DFT results

Al$_5$P$_2$As$_2$Sb in Cm, #8, (010) surface, film 8.0 angstroms in thickness; HSE06; mean nearest-neighbor separation: 2.398 Å; slab thickness between the outermost nuclei: 7.019 Å; shortest nearest-neighbor distance: 2.321 Å
Pb$_6$S$_2$SeTe$_3$ in C2/m, #12, neutral Pb monovacancy (V$_{\mathrm{Pb}}$) (site 2 of 2), 36-atom cell, chemical potentials of the pure elements; LDA (remark: doubtful: it includes the strain energy of another functional's geometry); formation energy: 2.0 eV